First-principles data

Task: estimate the MACE-MPA-0 (machine-learned potential) result for the (010) face of double perovskite La2NiRuO6 (5.6 Å film).
Answer: surface energy 1.09 J/m²